First-principles data

According to r2SCAN, HfSiS (P4/nmm) (remark: metallic, and in good metals electrons carry most of the heat) has a B/G of 1.41, a longitudinal wave speed c<sub>L</sub> of 5.85 km/s, a transverse sound velocity of 3.53 km/s, an average sound velocity of 3.90 km/s, a T<sub>D</sub> of 455 K and a minimum lattice thermal conductivity κ<sub>min</sub> of 1.1 W/m·K.

According to r2SCAN, ZrMoMn4 (F-43m) has a DOS(E<sub>F</sub>) of 0.63 per eV per atom.

According to r2SCAN, Sr<sub>2</sub>Cu<sub>6</sub>Al<sub>3</sub> (No. 167) has a L* of 83, an a* coordinate in CIELAB color space of -3, a b* value of 12 and a colour coordinate C* (CIELAB) of 12.

At the r2SCAN level, LaZn2Ga2 (I4/mmm) shows a number of 5d electrons per lanthanum atom in filled states of 2.5, a normalized first moment of the occupied La 5d projected density of states about E<sub>F</sub> of -2.20 eV, a number of 4f electrons per lanthanum atom in filled states of 0.2, a normalized first moment of the occupied La 4f projected density of states about E<sub>F</sub> of -1.59 eV, a number of 3d electrons per zinc atom in filled states of 9.9 and a normalized first moment of the occupied Zn 3d projected density of states about E<sub>F</sub> of -7.54 eV.

According to r2SCAN, TaRuAs (No. 62) has an unscreened Drude plasma frequency ħω_p of 1.98 eV, a lowest principal unscreened plasma frequency of 1.58 eV, a lowest plasmon energy of 23.06 eV, a solar absorptance at zero transmittance of 44 %, a fraction of daylight transmitted by a 10-nm-thick film of 16 % and a spectral width of the hyperbolic regime of 0.00 eV.

According to r2SCAN+rVV10, Tl3CrSb2Te6 (C2/m) has a Bader partial charge averaged over Tl sites of 0.43 e, a Bader partial charge averaged over Cr sites of 1.04 e, a Bader partial charge averaged over Sb sites of 0.65 e and a Bader partial charge averaged over Te sites of -0.60 e.

According to HSE06, HfFe<sub>2</sub>SiC (No. 63) has a computed E<sub>gap</sub> of 0.00 eV.

According to r2SCAN+rVV10, C<sub>12</sub>H<sub>12</sub>Br<sub>6</sub>N<sub>6</sub>Re (No. 2) has a computed E<sub>gap</sub> of 1.97 eV.

At the r2SCAN+rVV10 level, CsRbAgBi (No. 11) shows a hull distance of 0.0 meV atom⁻¹, an E<sub>coh</sub> per atom of 2.24 eV atom⁻¹, a density of 5.50 g cm⁻³ and a formation energy E<sub>f</sub> calculated with spin–orbit coupling (SOC) of -0.399 eV atom⁻¹.

According to r2SCAN+rVV10, CsTl<sub>2</sub>PaI<sub>8</sub> (No. 10) has a distance between the nearest protactinium and iodine atoms of 2.92 angstrom, a distance between the nearest thallium and iodine atoms of 3.26 angstrom and a distance between the nearest cesium and iodine atoms of 3.89 angstrom.

According to r2SCAN, V<sub>6</sub>FeNi (No. 200) has a DOS(E<sub>F</sub>) of 0.69 per eV per atom.

According to r2SCAN+rVV10, KGdGeS<sub>4</sub> (No. 4) has a highest spin moment in any atom-centred sphere of 6.98 Bohr magnetons, an average spin splitting within 1 eV below the valence band maximum of 0.009 eV, a splitting between spin-up and spin-down bands averaged over the bottom 1 eV of empty states of 0.006 eV and a stabilization energy of the best altermagnetic state over the best competing magnetic state of 0.0 meV per magnetic atom.

According to r2SCAN, Rh5CuIn4 (P4/mmm) has an average volume per atom of 15.7 Å³/atom.

At the r2SCAN level, In5GaSn (Imma) shows a L* of 95, an a* coordinate in CIELAB color space of 0.00, a b* value of 0.00 and a colour coordinate C* (CIELAB) of 0.00.

According to r2SCAN+rVV10, AgAl2Te3Br (Cm) has a formation energy from the elements of -0.56 eV atom⁻¹.

According to r2SCAN, HfPdAuZn (No. 216) has an optical dielectric constant (real part, 633 nm) of -6.5 and an Im(ε) at 633 nm of 5.9.

According to r2SCAN, HfAsSe (No. 71) has an As quadrupolar coupling magnitude of 163 MHz, a position of the highest-frequency peak in the arsenic NQR spectrum of 83.5 MHz, a V<sub>zz</sub>(Se) of -2.46 ×10²¹ V/m² and a Se-site field-gradient asymmetry parameter of 0.83.

According to r2SCAN, rock-salt GeSe (Fm-3m) has a R(450 nm) of 69 %, a R(550 nm) of 77 %, a R(633 nm) of 69 % and a R(650 nm) of 68 %.

According to HSE06, Ag<sub>2</sub>Bi<sub>2</sub>O<sub>2</sub>SeS (No. 99) has a computed E<sub>g</sub> (direct) of 1.50 eV, a computed SOC-corrected band gap of 0.92 eV and a computed smallest direct gap including spin–orbit coupling (SOC) of 1.17 eV.

At the r2SCAN+rVV10 level, NH<sub>4</sub>Be<sub>2</sub>(BO<sub>3</sub>)F<sub>2</sub> (No. 146) shows a C15 of 1.1 GPa.

At the r2SCAN level, Ni<sub>3</sub>InGe<sub>2</sub> (No. 191) shows a Ni 3d PDOS at E<sub>F</sub> (states/eV/Ni atom) of 0.29, an In 5s PDOS at E<sub>F</sub> (states/eV/In atom) of 0.038, an In 5p PDOS at E<sub>F</sub> (states/eV/In atom) of 0.15, a Ge 4s PDOS at E<sub>F</sub> (states/eV/Ge atom) of 0.029 and a Ge 4p PDOS at E<sub>F</sub> (states/eV/Ge atom) of 0.22.

At the r2SCAN level, Ba2CeF8 (C2/m, #12) shows a conduction-band effective mass along b of 9.9 m_0.

At the r2SCAN level, RhTi<sub>3</sub>Te<sub>6</sub> (No. 148) shows a λ<sub>dip</sub> (reflectance) of 440 nm and a reflectivity at the dip of 40 %.

At the r2SCAN+rVV10 level, C<sub>28</sub>H<sub>24</sub>N<sub>2</sub>S<sub>2</sub> (No. 2) shows a number of 2p electrons per carbon atom in filled states of 2.8, an occupied C 2p band centre relative to the VBM of -5.02 eV, a number of 1s electrons per hydrogen atom in filled states of 0.7, an occupied H 1s band centre relative to the VBM of -6.03 eV, a number of 2p electrons per nitrogen atom in filled states of 3.3 and an occupied N 2p band centre relative to the VBM of -4.00 eV.

According to r2SCAN, CaIn<sub>6</sub>Sn (No. 123) has a maximum ρλ over the transport axes of 12.5 ×10⁻¹⁶ Ω m².

According to r2SCAN, RbYHgO<sub>3</sub> (No. 11) has a band gap E<sub>g</sub> neglecting spin-orbit coupling (r2SCAN) of 2.78 eV.

According to r2SCAN+U, CoSbAsO<sub>6</sub> (No. 163) has a magnitude of the Co spin magnetic moment with spin-orbit coupling of 2.68 Bohr magnetons.

At the r2SCAN+rVV10 level, CsAuO (No. 139) shows a mean Bader basin volume V<sub>Bader</sub> of Cs of 34.6 Å³, a mean Bader basin volume V<sub>Bader</sub> of Au of 28.8 Å³ and a mean Bader basin volume V<sub>Bader</sub> of O of 13.7 Å³.

At the r2SCAN level, La<sub>3</sub>InSn<sub>4</sub> (No. 42) shows a formation energy from the elements of -0.82 eV atom⁻¹.

At the r2SCAN+rVV10 shifted to the HSE06 gap level, RhSeF (No. 156) shows a computed absorption onset relative to the band gap of 1.04 eV, a threshold energy for direct absorption of 10 per micrometer of 2.90 eV, an α<sub>dir</sub>(589 nm) of 0.00 per μm and a photovoltaic efficiency limit of a 0.5 μm film from direct optical transitions of 4.1 %.

At the r2SCAN+U level, Mn2NbO3(PO4) (Cm) shows a density of states effective mass for electrons of 9.0 m_0, an effective density of states in the conduction band at 300 K of 6.8e+20 cm^-3, an energy separation to the next conduction band of the same spin of 0.00 eV, a hole effective mass of 4.3 m_0, a valence-band density-of-states effective mass of 5.0 m_0 and a 300 K effective density of valence-band states N<sub>V</sub> of 2.8e+20 cm^-3.

At the r2SCAN+rVV10 level, Eu2CdAs2 (Cmc21) shows a λ<sub>dip</sub> (reflectance) of 740 nm and a reflectivity at the dip of 28 %.